First-principles data

formula & space group & functional & remark & ω_max(Γ) [cm⁻¹] \\
\hline
Li2SiTeO6 & R3 & PET-OMat-S (machine-learned potential) & without LO-TO splitting & 703 \\
V4Fe4Zn3Cu & I4mm, no. 107 & SevenNet-0 (machine-learned potential) & without LO-TO splitting & 303 \\
MnOs6Ga6 & Immm, no. 71 & PET-OMat-S (machine-learned potential) & doubtful: it relaxed to a cell whose proportions differ from the given one's by over 8%; without LO-TO splitting & 277 \\
Sr4Sn3O10 & I4/mmm, no. 139 & MACE-MPA-0 (machine-learned potential) & without LO-TO splitting & 690 \\